Computed values

rev-vdW-DF2//r²SCAN+rVV10 run on amorphous HfO2 with 6.7 OH per 100 Å² of surface, reaction O-H* + Hf(OiPr)4 → O-Hf(OiPr)3* + iPrOH (Hf(OiPr)4 = tetraisopropoxohafnium) at a full inhibitor layer of aniline (bound by aniline + OH* → C6H6N* + H2O; 4.2 per nm²), less one molecule per cell,, 1.19 nm² surface unit cell (remark: not checked against measurements; a surface atom is drawn up, over an unknown barrier; one patch of a glass that a learned potential made) finished: reaction energy to the adsorbed products, relative to the separated reactants = -0.34 eV, ΔE, separated reactants → separated products = 0.32 eV
optB88-vdW//r²SCAN+rVV10 run on clean TiN (100) facet, inhibitor layer of phenylphosphonic acid (bound by PhPO3H2 → PC6H6O3* + ½ H2), 1.78 nm² surface unit cell (remark: r2SCAN+rVV10 missed its lab check on layers' densities and losses; its electronic state is in doubt) finished: coverage-dependent reaction energy per added molecule (0 to 0.6 molecules per nm²) = -3.41 eV
rev-vdW-DF2//r²SCAN+rVV10 run on amorphous SiO2 with 4.1 OH per 100 Å² of surface, reaction O-[C3H9Si]* + SiH2I2 → O-SiH2I* + [C3H9Si]I at a full inhibitor layer of (dimethylamino)trimethylsilane (bound by SiMe3(NMe2) + H* → SiC3H9* + C2H7N; 2.8 per nm²), 1.45 nm² surface unit cell (remark: not checked against measurements; one patch of a glass that a learned potential made; the slab has a lower form) finished: TS energy relative to separated reactants = 1.87 eV, ΔE‡ (from the adsorbed state) = 2.26 eV, reaction energy to the adsorbed products, relative to the separated reactants = 0.13 eV, ΔE, separated reactants → separated products = 0.20 eV